Simulation summary

r²SCAN gives monoclinic Cr<sub>3</sub>FeAs<sub>4</sub> [P2/m] a J<sub>s</sub> of 0.57 T and a P(E<sub>F</sub>) of 28 %.